Ga2AlAs3 (#44), neutral Ga interstitial, supercell size: 30 atoms; DFT-PBE; largest host-atom relaxation distance 0.210 Å
NaAg2 (#227), neutral H at an interstitial site, supercell size: 24 atoms; DFT-r2SCAN; largest host-atom relaxation distance 0.088 Å
Ba3AlAs3 (Cmce), neutral Li interstitial, 28-atom cell; DFT-PBE; largest host-atom relaxation distance 0.257 Å
Mg14AlBi (#187), neutral Al interstitial, supercell size: 32 atoms; DFT-PBE; largest host-atom relaxation distance 1.010 Å